Computed values

DD-PBE0 on HSE06 geometries run on wurtzite AlN (P63mc), Li on Al's site next to a vacancy of N, charge -2, spin 1/2, about Cs symmetry, nucleus: N with 4 Al at 1.88 to 1.90 Å, 1.9 Å from the atom with the most spin finished: isotropic ¹⁴N hyperfine coupling a = 17.4 MHz, axial ¹⁴N hyperfine coupling b (A∥ = a + 2b) = 1.51 MHz, net spin on the atom (in its Voronoi cell) = 0.034 electrons